Computed values

| crystal | system | functional | remark | result |
|---|---|---|---|---|
| M-phase (P21/c) ZrO₂ (100) film with 6 layers of metal ions and vacuum on both sides | bare | one-shot HSE06 on r²SCAN+rVV10 orbitals and geometries | not checked against measurements | γ_surf (mean of both faces) 1.63 J/m²; energy measured from that of the bulk P21/c monoclinic structure 468.5 meV per cation |
| Pbcn Hf₀.₅Zr₀.₅O₂ (001) slab in vacuum (5 cation layers) | indexed on a 5.0 × 5.7 × 5.2 Å cell, Hf and Zr in alternate planes, bare | r²SCAN on r²SCAN+rVV10 geometries | not checked against measurements | γ_surf (mean of both faces) 1.73 J/m²; energy measured from that of the bulk P21/c monoclinic structure 715.0 meV per cation; relative energy of the parent bulk polymorph, referenced to bulk monoclinic P21/c 107.5 meV per cation; absolute vacuum-level difference between the two surfaces 0.00 eV |